Computed values

Crystal, System, Method, Remark, (+5/+4) charge transition level above the a-InGaZnO₄ VBM [eV], (+4/+3) charge transition level above the a-InGaZnO₄ VBM [eV]
substitutional N on an O site near the amorphous SiO₂/amorphous InGaZnO₄ interface, 6.3 Å into the amorphous InGaZnO4 from interface 2, HSE06, one site in one model; a metastable level; the glass itself may hold the carrier; includes a wider rearrangement of the stack; an unsure charge correction; its depth differs with its charge; this method missed its lab check, 1.83, 1.82